First-principles data

Within r2SCAN meta-GGA, the (031) surface plane of RuMo$_{2}$B$_{2}$ in Pnnm, #58 is found to have a work function of 4.78 eV.